Calculated properties

[HISS] Ba2ZrMoO6 (I4/mmm, #139), neutral missing O atom, 30 atoms per supercell: net spin moment of the cell = 8 μB, largest spin moment on one atom = 1.708 μB
[revM06] NaLiZnO2 (C2/m): calculated widest gap near the Fermi level = 5.280 eV, calculated gap between filled and empty levels = 5.280 eV
[DFT (PBEsol)] TiNi2 (P63/mmc), (10-10) surface, 12.2 Å film: density of states within about 0.2 eV of the Fermi level = 1.358 states/eV per atom
[optB88-vdW] MgLaSn (P63/mmc, #194): density of states within about 0.4 eV of the Fermi level = 0.582 states/eV per atom
[DFT (PBEsol)] RaMoF6 (R-3m): largest spin moment on one atom = 1.228 μB
[DFT (r2SCAN)] Sr3Fe2CoO9 (P-3m1, #164), Ca atom occupying a Sr lattice site (site 2 of 2), substitution level 1/9: lattice constant a = 5.377 Å, lattice constant c = 6.585 Å, mean distance from the doped site to its 12 nearest neighbours = 2.659 Å, change in volume per atom = -0.625 %
[DFT (PBEsol)] K2VBr6, (111)-cut slab, thickness t ≈ 12 Å (ordered-cell indices), Ag substitution at the outermost K sites: mean distance to the nearest neighbour = 2.581 Å, height between the outermost atoms = 8.916 Å, distance from a replaced site to the nearest atom of the rest of the film = 2.592 Å
[DFT (r2SCAN)] RuRh3Co2 (P3m1), (11-20) surface, 7.9 Å film: net moment = 0.9 μB per atom
[BEEF-vdW] RhPd4Ni4, (100)-cut slab, thickness t ≈ 8 Å (ordered-cell indices), Co substitution at the outermost Ni sites: net moment = 0.9 μB per atom
[DFT (r2SCAN)] ordered Sn0.5Ge0.5O2 (Pmmm, #47), Sb atom occupying a Sn lattice site (site 2 of 2), substitution level 1/6: lattice constant a = 3.058 Å, lattice constant b = 6.526 Å, lattice constant c = 6.564 Å, mean distance from the doped site to its 6 nearest neighbours = 1.979 Å, change in volume per atom = 1.453 %
[revTPSS] Bi2S2Se (010) (Immm, #71), 13.8 Å slab (remark: doubtful: it includes the strain energy of another functional's geometry): surface energy = 0.2 J/m²
[DFT (r2SCAN)] ordered Hf1.5Zr0.5MoSi2 (Amm2, #38): mean distance from Zr to its 6 nearest neighbours = 2.740 Å